Calculated properties

Crystal  Space group  Case  Functional  Remark  Energy of formation [eV]
RbCO2  Pbam  neutral He interstitial, 32-atom cell, from the pure elements  LDA  doubtful: it includes the strain energy of another functional's geometry  0.20
LiBa₃Ta₂O₉  P3̄m1  neutral boron interstitial defect, relative to the pure elements, supercell of 30 atoms  LAK  doubtful: it includes the strain energy of another functional's geometry  -3.91
LaY₅As₆  C2/m  neutral yttrium vacancy (site 2 of 3), relative to the pure elements, supercell of 36 atoms  PET-MAD-S 1.6 (machine-learned potential)  -  6.06
ScTaCr₄  F4̄3m  neutral chromium vacancy, relative to the pure elements, supercell of 24 atoms  PET-OMat-S (machine-learned potential)  -  2.87